DFT results

| formula | system | theory | Wiberg bond order from Hg to the ligand's carboxyl O | Wiberg bond order from Hg to hydroxide |
|---|---|---|---|---|
| aqueous [Hg(C3H2O4)(OH)(H2O)]⁻ ion | T-shaped, singlet, ligand bound by 1 carboxyl O; ligand, in any protonation state: malonate | ωB97M-V/SMD//B3LYP-D4 with no outer waters | 0.34 | 0.48 |